NiBa₄ (Fdd2), (001) in-plane biaxial strain of +2%, no out-of-plane cell relaxation by DFT (r2SCAN) → DOS near EF (about ±0.2 eV) 0.828 states/eV per atom, strain energy 2.559 meV per atom, average in-plane stress (σxx + σyy)/2 (tensile > 0) 0.472 GPa
Pd₅Ir₃ (Cmmm) by DFT (PBEsol) → DOS near EF (about ±0.2 eV) 1.290 states/eV per atom, relative energy vs. the P4/mmm polymorph -1.00 meV per atom
Hg₂CdMgTe₄ (P4mm) by LAK → DOS near EF (about ±0.2 eV) 0.462 states/eV per atom
BiSbOSe₂ (Cmc2₁) by DFT (r2SCAN) → density ρ 6.961 g/cm^3, mean nearest-neighbour (NN) spacing 2.462 Å, a 3.902 Å, b 16.31 Å, lattice parameter c 7.568 Å, average distance from the Se site to its first coordination shell 3.012 Å
C₈O₄Se₂ (Pca2₁) by PBEsol+D3(BJ) (remark: doubtful: it includes the strain energy of another functional's geometry) → E_f 0.03 eV atom⁻¹
Cs₂H₂SSe (P-1), P-1 chemical order, 100% hetero-pairs by DFT (r2SCAN) → incompressibility 11 GPa
CrCs₂ClBr₅ (I4mm), ferromagnetic (110) sheets with alternating magnetization by DFT (PBEsol) → density ρ 4.389 g/cm^3, mean nearest-neighbour (NN) spacing 2.684 Å
RuMo3 (P21/m) by vdW-DF-cx → DOS near EF (about ±0.2 eV) 0.949 states/eV per atom